Simulation summary

| crystal | space group | method | enthalpy of formation [eV atom⁻¹] | expt. |
|---|---|---|---|---|
| La2VO5 | P21/m | r²SCAN+U | -3.37 | - |
| S | R-3 | r²SCAN+D4 | 0.05 | S (monoclinic, P21/c): formation enthalpy = 0.297 kJ/mol (298 K, relative to orthorhombic sulfur) |
| CuPdTe3 | P-3m1 | r²SCAN+rVV10 | -0.22 | - |
| AgGa2As | I4/mcm | r²SCAN+rVV10 | 0.20 | - |